SevenNet-0+D3(BJ) (machine-learned potential) run on SrMgSb [No. 139] finished: lowest optical phonon frequency at Γ (imaginary shown as negative) = 41.33 1/cm
PET-OMat-S (machine-learned potential) run on Ca4TeSI2 [No. 10] finished: K_0 = 28 GPa
DFT (PBEsol) run on indium monobismuthide (InBi) [No. 129], (001)-plane biaxial strain: +0.8% finished: computed E_g = 0.00 eV
DFT (PBEsol) run on NbV3O10 [No. 6] finished: CBM effective mass = 2.54 m_e